Calculated properties

Sr2Fe2O5 (space group Ima2) (spins alternating (100) planes) was studied in DFT-PBEsol, where its mass per unit volume equals 5.208 g/cc and its average nearest-neighbor distance ⟨dNN⟩ equals 2.004 Å.
A sheet of GeSSe was studied in HSEsol (remark: doubtful), where its electron affinity (EA) equals 5.67 eV.
Within PET-OMat-S (machine-learned potential), HfZrCu2Si4 (space group P4mm) (-1% biaxial strain in the (001) plane) is found to have a V/N of 15.2 Å³ per atom.
Co3NiSi8 (space group I4/mmm) (+1% biaxial strain in the (001) plane) was studied in GFN1-xTB (tight binding), where its V/N equals 14.0 Å³ per atom.
Within SevenNet-0+D3(BJ) (machine-learned potential), Li3AlAs2Mo2O14 (space group P-1) (+1.2% uniaxial strain along [001]) is found to have a strain energy per atom of 0.489 meV atom⁻¹ and a tension-positive uniaxial stress of 1.169 GPa.
PtCoGeSi (space group Pmc2_1) (-4.5% uniaxial strain along [100]) was studied in revPBE, where its electronic density of states near the Fermi level (within about 0.2 eV) equals 0.316 states/eV per atom.
Within DFT-r2SCAN, HfWN2 (space group P3m1) is found to have a calculated Eg of 0.00 eV.
Within DFT (LDA), InGaZnO4 (space group R3m) (-4.5% uniaxial strain along [0001]) is found to have a mean strain normal to the load axis of 1.614 %.